First-principles data

Compound & Symmetry & Functional & Result \\
\hline
monoclinic La₈As₃Se₄ & No. 12 & r2SCAN+rVV10 & occupied As 4p band centre relative to EF -2.59 eV; Se 4p orbital occupancy per atom 4.4; occupied Se 4p band centre relative to EF -4.27 eV \\
triclinic C₂₁H₁₄ClFO₂ & No. 2 & r2SCAN+rVV10 & mean C Bader volume 10.6 Å³; mean H Bader volume 6.3 Å³; mean O Bader volume 15.1 Å³; mean Cl Bader volume 28.9 Å³; mean F Bader volume 16.2 Å³ \\
CaMn5P3 & Cmcm & r2SCAN meta-GGA & average Bader charge of Ca 1.44 e; average Bader charge of Mn 0.55 e; average Bader charge of P -1.40 e \\
tetragonal NaCuTe & No. 129 & r2SCAN + spin-orbit coupling & valence-band spin splitting 0.00 meV; spin-splitting coefficient αVB 0.00 eV Å; conduction band spin-splitting energy 0.00 meV; CB spin-splitting coefficient α 0.00 eV Å \\